{"formula": "wurtzite GaN", "case": "(Mg_{Ga} + Va_{Ga}) complex, net spin 2 μB at charge -2 and 1 μB at charge -3", "xc": "DD-r2SCAN", "remark": "the pair isn't bound at some charges; from an extrapolated curve; such barriers missed their lab check, and real ones can be far lower", "classical hole capture barrier at charge -3 from the configuration coordinate diagram [eV]": 1.83}
{"formula": "HfO2 (amorphous, 6.7 surface F per nm²)", "case": "Al atom (bonded to 3 Cl, and to F of the surface) of intact adsorbed AlCl3, coverage 0.84 per nm²", "xc": "r2SCAN+rVV10", "remark": "one small patch, and a learned potential made the glass; the surface is metastable, as it has a lower form", "minimum Al–Cl bond length [Å]": 2.08, "max. Al-Cl bond distance [Å]": 2.17, "aluminum–fluorine bond distance to the surface [Å]": 1.74, "height z (z = 0 at the top heavy atom of the adsorbate-free surface) [Å]": -0.5}
{"formula": "HfO2/SiO2 on Si(001)", "case": "O atom (bonded to 3 Hf at 2.02 to 2.25 Å; 2.3 Å from the defect's centre; 3.3 Å into the amorphous HfO2 from the SiO2/HfO2 interface nearest the channel's upper face) at an O vacancy (charge +2; 2.7 Å into the amorphous HfO2 from the SiO2/HfO2 interface nearest the channel's upper face) in a stack", "xc": "r2SCAN ΔSCF on HSE06 geometries", "remark": "atoms' shifts narrowly missed their lab check; one small model of the interface; a final state kept from drawing electrons into an empty level", "XPS binding-energy shift of O 1s from the same atom's defect-free value [eV]": 0.77}
{"formula": "reaction Al(C2H5)3(g) + 1/2 [NiCl2]2(g) → Ni(s) + Al(C2H5)Cl2(g) + C2H4(g) + C2H6(g)", "xc": "ωB97M(2) with measured sublimation enthalpies", "remark": "the same calculation in ωB97M-V missed its lab check", "enthalpy change of the reaction at 298 K [eV]": -2.48}
{"formula": "amorphous SiO2 with 4.1 OH groups/nm²", "case": "surface O atom (bonded to Si, and to Ti of the adsorbate; 0.5 Å below the adsorbate-free surface's top heavy atom; one of 2 alike) beside the adsorbed product of the step O-H* + O-TiBr3* → (O)2TiBr2* + HBr (earlier: TiBr4 binds at O-H and loses Br as HBr), coverage 0.69 per nm²", "xc": "HSE06 ΔSCF on r2SCAN+rVV10 geometries", "remark": "its lab check passed, but had no case like this; one small patch, and a learned potential made the glass; the surface is metastable, as it has a lower form; the product may have lower forms", "BE(O 1s) relative to E_vac of the surface prior to adsorption (single-line experimental calibration) [eV]": 537.36, "ΔE_B(O 1s) relative to the substrate line [eV]": -0.81}
{"formula": "gas-phase reaction Hf(MeCp)2(CH3)2 + cyclo[NHSiH2NHSiH2] → Hf(NHSiH2NHSiH2(cyclo[C(CH3)CHCHCHCH]))(MeCp)(CH3)2", "case": "second reactant: a molecular model of a silazane ring of two Si; surface modeled: silicon nitride", "xc": "ωB97X-D3(BJ)", "remark": "a structure keeps a stray imaginary mode", "singlet TS entropy relative to isolated reactants (T = 298 K, p = 1 bar) [J/(mol K)]": -204.0, "ΔZPE‡ (singlet, relative to separated reactants) [kJ mol⁻¹]": 6.5}
{"formula": "additional Cl atom in a-Ru80P20", "case": "in one cell, at the highest saddle of the easiest endless path, with nearby atoms Ru 2.18, Ru 2.22, Ru 2.23, Ru 2.28, Ru 2.54, Ru 2.71 Å away", "xc": "DFT-r2SCAN", "remark": "a learned potential made the glass", "atoms-in-molecules (AIM) net charge on the Cl atom [e]": -0.55, "approximate partial volume of Cl [Å³]": 20.4, "largest single-atom displacement in the host matrix (species: Ru) [Å]": 0.82}
{"formula": "an O vacancy with added 2 H near the interface of orthorhombic HfO2(100) on amorphous SiO2", "case": "0.7 Å into the orthorhombic HfO2 from interface 1", "xc": "DFT-r2SCAN", "remark": "one site in one model; a metastable level in HSE06; the same calculation in HSE06 missed its lab check", "(+2/+1) charge transition level above the VBM of orthorhombic HfO2 [eV]": 4.22, "(+1/0) charge transition level above the VBM of orthorhombic HfO2 [eV]": 2.80}
{"formula": "bond scission in adsorbed SiCl2CH3 yielding SiClCH3* + Cl* on the Si/Ti-terminated (131) plane of the C54 polymorph of TiSi2 (Miller indices for a < b < c)", "xc": "harmonic transition-state theory on rev-vdW-DF2", "remark": "this method missed its lab check on barriers", "log10 k_fwd (s⁻¹) at 200 °C": 12.4, "log10 k_fwd (s⁻¹) at 300 °C": 12.5, "log10 k_fwd (s⁻¹) at 400 °C": 12.6, "log10 of the backward rate constant in site⁻¹ s⁻¹ at 300 °C and unit coverages": 8.2}
{"formula": "rutile GeO2 (P42/mnm) doped with Ta on 6.25% of the Ge sites (2.2×10²¹ cm⁻³)", "case": "periodic array of neutral dopants, at the undoped r2SCAN lattice, no spin-orbit coupling", "xc": "DFT-r2SCAN", "remark": "not checked against measurements; dopant states pin the Fermi level, so the carrier count is an estimate", "percentage contribution of tantalum to the conduction band minimum (CBM) [%]": 3.4, "minority-minus-majority spin splitting of the conduction band minimum (CBM) [eV]": 0.034}
{"formula": "AlH(CH3)2(a) → AlH(CH3)(a) + CH3(a) on Al-terminated Al3Ta(110) with 8.6 adsorbed CH3O per nm²", "case": "1.4 nm² cell", "xc": "RPBE//rev-vdW-DF2", "remark": "the layer has a lower arrangement that the search missed; the surface itself rearranges; the layer rearranges into a higher form than its reference, and a lower one may exist; only an estimate, as no saddle converged; it binds differently on the clean surface", "E_TS(covered) − E_TS(clean), both relative to the gas phase [eV]": 2.82}
{"formula": "anatase TiO2 (I41/amd) doped with Zr on 3.12% of the Ti sites (9.1×10²⁰ cm⁻³)", "case": "periodic array of neutral dopants, at the undoped r2SCAN lattice, no spin-orbit coupling", "xc": "LAK on r2SCAN geometries", "remark": "the same calculation in HSE06 missed its lab check", "calculated ΔE_g on doping (host-like band edges) [eV]": 0.031}
{"formula": "MoSi2", "case": "step edge parallel to [3-31] between (110) terraces, C11b structure, unreconstructed, one layer high", "xc": "LDA on rescaled PBEsol geometries", "remark": "the same calculation in r2SCAN+rVV10 missed its lab check; not converged with the slab's thickness or the k-mesh", "edge energy per length divided by that of the step parallel to [1-10]": 4.14}
{"formula": "amorphous oxide with a metal composition of In:Ga:Zn = 3:1:1", "case": "In atom (neighbours O at 2.05, 2.12, 2.18 and 2.19 Å; H at 1.72 Å; nearest metal In at 3.02 Å; 1.72 Å from the defect) at an O vacancy with one H 2.4 Å away (charge 0; as H on metal; the missing O was bonded to 3 In and 1 Ga; the metals nearest to the vacant site are Ga at 1.6 Å, In at 2.3 Å, In at 2.5 Å, In at 3.6 Å and Ga at 3.8 Å)", "xc": "HSE06 on r2SCAN geometries", "remark": "a learned potential made the glass; it may ionize in a larger cell; this form is never the stable one in HSE06", "s-like net spin within the atom's PAW radius [electrons]": -0.004, "p component of the local spin magnetization in the PAW sphere [electrons]": 0.003, "d-orbital spin population in the atom's PAW sphere [electrons]": 0.008}
{"formula": "wurtzite ZnS with 4.17% Cd on the cation sublattice", "case": "stress-free, one quasi-random Zn46Cd2S48 cell, single domain", "xc": "DFT-HSE06", "remark": "not checked against measurements", "piezoelectric strain constant d33 [pm/V]": 2.0, "piezoelectric strain constant d31 [pm/V]": -1.3, "piezoelectric strain constant d15 [pm/V]": -3.5, "film piezoelectric modulus d33,f under substrate clamping, along c [pm/V]": 1.20}
{"formula": "gaseous BH2(NH3)", "case": "name: amminedihydridoboron", "xc": "binary-encounter-Bethe (BEB) theory on G0W0 levels//ωB97X-D3(BJ)", "remark": "not checked against measurements", "electron energy at the ionization cross section maximum [eV]": 62}